When TaNiH (Amm2) is calculated with DFT-PBEsol, the formation energy is -0.10 eV per atom.

We ran DFT-r2SCAN on Co$_3$Al$_5$ (Pm) (remark: doubtful: it includes the strain energy of another functional's geometry) and found that its formation energy is -0.25 eV per atom.

When GaInSiGeO$_7$ (P1) is calculated with MACE-MPA-0 (machine-learned potential), the formation energy is -2.13 eV per atom.

We ran DFT (LDA) on Nb3Co3SnGeSi2 (Pm) (remark: doubtful: it includes the strain energy of another functional's geometry) and found that its formation energy is -0.34 eV per atom.

We ran MACE-MPA-0+D3(BJ) (machine-learned potential) on Sb2SSeTe (R3m) and found that its formation energy is -0.27 eV per atom.

When Sn$_3$Ge$_3$N$_8$ (R3) is calculated with DFT-PBE, the formation energy is 0.28 eV per atom.

When Ca2HfSnO6 (Amm2) is calculated with WC (remark: doubtful: it includes the strain energy of another functional's geometry), the formation energy is -2.78 eV per atom.

When TlGaSTe (Pm) is calculated with PBE+D4 (remark: doubtful: it includes the strain energy of another functional's geometry), the formation energy is -0.19 eV per atom.

When Pd$_2$NiSi$_6$ (Immm) is calculated with optB88-vdW, the formation energy is -0.14 eV per atom.

When Ca$_2$OS (P-4m2) is calculated with rev-vdW-DF2, the formation energy is -2.15 eV per atom.

We ran DFT (LDA) on Sn$_4$C$_3$Ge (P3m1) (remark: doubtful: it includes the strain energy of another functional's geometry) and found that its formation energy is 0.90 eV per atom.

We ran DFT-PBEsol on Ga$_2$SbPAs$_2$ (I-4m2) and found that its formation energy is 0.01 eV per atom.

We ran PET-MAD-S 1.6 (machine-learned potential) on YSc$_2$InN$_4$ (C2/m) and found that its formation energy is -1.57 eV per atom.

We ran PET-OMAD-S (machine-learned potential) on YAlGaN$_3$ (P3m1) and found that its formation energy is -0.97 eV per atom.

When Ge$_7$C (Amm2) is calculated with MACE-MPA-0 (machine-learned potential), the formation energy is 0.28 eV per atom.

When Sn$_3$Bi$_2$ (Pn-3m) is calculated with DFT-PBE (remark: doubtful: it includes the strain energy of another functional's geometry), the formation energy is 0.24 eV per atom.

When Cd2AsBr (P3m1, trigonal) is calculated with DFT-PBEsol, the formation energy is -0.31 eV per atom.

We ran DFT-r2SCAN on NbW2 (P-3m1) and found that its formation energy is 0.40 eV per atom.

When Ti2Ta2Si3Ge (Pmm2) is calculated with DFT-r2SCAN, the formation energy is -0.37 eV per atom.

We ran PET-OMat-S (machine-learned potential) on MnZnTe$_2$ (P-4m2) (remark: not the ground state) and found that its formation energy is -0.29 eV per atom.

Measurements on AlSb (zincblende, F-43m) find a formation enthalpy of -50.4 kJ/mol (298.15 K). When AlSb (Pa-3) is calculated with DFT-PBEsol, the formation energy is -0.02 eV per atom.

Measurements on ZnS (phase not stated) find a formation enthalpy of -206 kJ/mol (298 K). We ran DFT (LDA) on 15R-ZnS (R3m) (remark: doubtful: it includes the strain energy of another functional's geometry) and found that its formation energy is -0.87 eV per atom.

We ran DFT-PBEsol on Zr$_2$CN (Pmmn) and found that its formation energy is -1.33 eV per atom.

We ran DFT-PBE on KBrF6 (R-3) (remark: doubtful: it includes the strain energy of another functional's geometry) and found that its formation energy is -1.56 eV per atom.

When WNb$_{7}$CN$_{5}$ (Amm2, #38) is calculated with DFT-r2SCAN (remark: doubtful: it includes the strain energy of another functional's geometry), the formation energy is -0.95 eV per atom.

When TiMoH (Cm) is calculated with PET-OMat-S (machine-learned potential), the formation energy is -0.13 eV per atom.

When ZnHfO$_3$ (Cm) is calculated with DFT-r2SCAN (remark: doubtful: it includes the strain energy of another functional's geometry), the formation energy is -2.74 eV per atom.

When Pb2CGe (P-4m2) is calculated with optB88-vdW, the formation energy is 1.00 eV per atom.

When Ga$_4$AlAsPSb$_3$ (Cm) is calculated with DFT-PBE, the formation energy is -0.23 eV per atom.

Experiment gives Nb2O5 (phase not stated) a formation enthalpy of -2.81 eV/atom (298 K). We ran DFT (LDA) on Nb$_2$O$_5$ (I4/mmm) and found that its formation energy is -2.87 eV per atom.

As measured, TlSe (I4/mcm) has a formation enthalpy of -61.3 kJ/mol (298 K). We ran PET-OMat-S (machine-learned potential) on TlSe (F-43m) and found that its formation energy is -0.19 eV per atom.

When HfZr$_2$NbO$_8$ (Cm) is calculated with DFT (LDA) (remark: doubtful: it includes the strain energy of another functional's geometry), the formation energy is -3.54 eV per atom.